Calculated properties

formula & case & functional & remark & vapour pressure at 0 °C expressed as log₁₀(p/Pa) & vapour pressure at 25 °C expressed as log₁₀(p/Pa) & vapour pressure at 50 °C expressed as log₁₀(p/Pa) & vapour pressure at 100 °C expressed as log₁₀(p/Pa) & equilibrium sublimation temperature at p = 1 Torr [K] \\
\hline
solid In2(C2H7N2)2(Me)4 (C2H7N2 has SMILES CN(C)[NH-]) & hypothetical molecular crystal built by substitution in the Ga analogue's structure, P-1, 1 f.u. in the primitive cell & r2SCAN-D4//rev-vdW-DF2 & the same calculation in rev-vdW-DF2 missed its lab check on differences between like compounds; melting and decomposition are ignored; this method overstates metal-organics' vapor pressures, on average over tenfold; the real compound may be bridged, and far less volatile & -0.2 & 1.2 & 2.5 & 4.5 & 316 \\